DFT results

| formula | symmetry | theory | zero-frequency NLO coefficient d for co-polarized fields, maximized over direction [pm/V] | static powder SHG coefficient [pm/V] |
|---|---|---|---|---|
| Sr3MoO6 | R-3, No. 148 | the static χ⁽²⁾, static, by perturbation theory | 0.00 | 0.00 |
| Hg2GeF6 | R3m, No. 160 | r²SCAN, static, by perturbation theory | 9.70 | 4.27 |